alpha-silicon nitride (P31c), Cr dopant on a Si site (Cr(Si)), 6c site, 4 N neighbors, mean distance 1.74 Å, chemical potentials giving the lowest formation energy: Δμ(Cr) = -0.72 eV, Δμ(Si) = -1.6 eV (elemental references) / r2SCAN with HSE06 band edges (remark: a lower state may be missing; not checked against measurements) / E_f(q = -2, EF = E_VBM): 9.92 eV
Al1 Zr2 (I4/mcm) / r2SCAN + Boltzmann transport (remark: this method missed its lab check; the mean free path is too short for Boltzmann transport to be reliable) / ρph along the a axis at 295 K: 52.2 μΩ·cm / ρph along the c axis at 295 K: 31.8 μΩ·cm / ρph,avg at 295 K (average over directions): 43.0 μΩ·cm
α-quartz silica, B–Sn defect pair (B(Si)–Sn(Si)), defect charge 0, electron spin 1/2, point symmetry ~C1 / DD-PBE0 on HSE06 geometries / total spin population on the B atoms: -0.02 electrons / total spin population on the O atoms: 1.02 electrons / total spin population on the Si atoms: 0.00 electrons / total spin population on the Sn atoms: 0.00 electrons
hexagonal wurtzite GaN(0001) slab between the Nb-terminated (111) surfaces of two NbN electrodes shorted together, single-domain film of 8 cation layers, rocksalt NbN strained to the film lattice / PBEsol on r2SCAN+rVV10 geometries (remark: the same calculation in HSE06 missed its lab check; an interface reacted; a band edge is near the Fermi level in r2SCAN+rVV10, so carriers may spill into the film; in GaN, electron barriers came out too high and hole barriers too low) / electron injection barrier at the electrode from which the polarization points away: 0.48 eV / Schottky barrier for electrons ΦBn (P toward the contact): -0.06 eV / hole Schottky barrier height with polarization pointing away from the interface: 1.46 eV / hole SBH at the interface on the head side of the polarization vector: 1.99 eV
*Hf(NH2)I2 → *Hf(NH)I2 + *H on the Hf/N-terminated HfN(100) facet / rev-vdW-DF2 (remark: this method puts whole depositions too far uphill; the program warned about an electronic state) / energy of reaction with all species adsorbed separately: -0.32 eV
the intermediate in the aqueous cleavage of the Si-H bond of Si-H at a corner of a ten-atom cage cut from silicon and capped with H, as on a (111) face (a cluster model of silicon) by OH⁻, 3 further explicit waters, etchant at 1 mol/L, associative path; at this point: adduct / B3LYP-D4/C-PCM / Si–H(leaving group) distance: 1.491 Å / interatomic distance between Si and O in the new bond: 1.783 Å / angle of the new bond relative to the bond to the leaving group: 98 °
phenol adsorbed on bare cubic TaN(100), distorted, adsorbed without dissociation, 0.65/nm² / rev-vdW-DF2 (remark: the thin slab distorts; the surface is metastable, as it has a lower form) / shortest C_ads–Ta_surf bond distance: 2.34 Å
first transition state in the aqueous cleavage of the Si-Si bond of Si(SiH3)(SnH3)(OH)-SiH3 (a cluster model of SiGeSn) by water, 3 further explicit waters, in pure water, direct path with no adduct; at this point: Si-O forms, Si-Si breaks and H transfer / B3LYP-D4/C-PCM / d(Si–Si) for the bond to the leaving group: 3.525 Å / imag. freq. (abs. value): 46 cm⁻¹ / Si···O distance for the bond being formed: 1.688 Å / angle between the forming bond and the leaving-group bond: 172 °